Calculated properties

According to PBEsol on r2SCAN+rVV10 geometries, a T-phase (P42/nmc) ZrO2 (101) film with 5 layers of metal ions and vacuum on both sides (2 adsorbed H2O per face per 45 Å² surface unit cell, indices based on a 3.6 × 3.6 × 5.2 Å unit cell) (remark: the same calculation in r2SCAN+rVV10 missed its lab check) has a surface energy σ (mean of both faces, relative to the crystal and free H2O at 0 K) of 0.30 J/m2 and an E_ads per H2O on the clean slab (negative if exothermic) of -1.270 eV.
According to LDA on r2SCAN+rVV10 geometries, an isolated HfO2(100) slab of 7 cation layers cleaved from the bulk polar orthorhombic Pmn21 phase (pristine surface, indexed using lattice parameters 3.4, 5.1 and 3.8 Å) (remark: not checked against measurements; it may have no barrier to the lower form; only metastable) has a surface energy σ (mean of both faces) of 2.09 J/m2, an excess energy over the monoclinic bulk crystal (space group P21/c) of 826.1 meV per cation and a magnitude of the vacuum potential step across the slab of 0.00 eV.
At the one-shot HSE06 on r2SCAN+rVV10 orbitals and geometries level, a vacuum-separated Hf0.5Zr0.5O2 (-101) slab containing 8 cation layers and constructed from the monoclinic structure (space group P21/c) (Hf/Zr alternating plane by plane, εxx = εyy = -3%, unpassivated) (remark: not checked against measurements) shows a surface energy σ (mean of both faces, relative to the equally strained crystal) of 1.33 J/m2, a ΔE vs. unstrained bulk m-phase (P21/c) of 401.2 meV per cation and an energy of the equally strained parent crystal relative to the unstrained bulk monoclinic (P21/c) phase of 59.2 meV per cation.